| formula | space group | case | theory | d_min(Nb–any atom) [angstrom] |
|---|---|---|---|---|
| YNbO4 (yttrium niobate) | No. 13 | relaxed from the Pc structure | PBE | 1.866 |